Computed values

Formula; Space group; Method; Calculated band gap [eV]
Mg₂CaPAs; P3m1, no. 156; HSE12s; 1.99
Be₃Hg₂MgS₆; Cm, no. 8; r²SCAN50; 5.12